We ran DFT-r2SCAN on Hf-for-Ni substitution at the NiSi/Si interface, NiSi(101) ∥ Si(111) (0.97×10¹⁴ per cm²) (remark: another sort of site lies lower; an idealized interface; this method failed its lab check) and found that its energy to transfer the dopant from the NiSi interior to the interface is -2.34 eV and its ΔΦBn (doped − undoped) is 0.08 eV.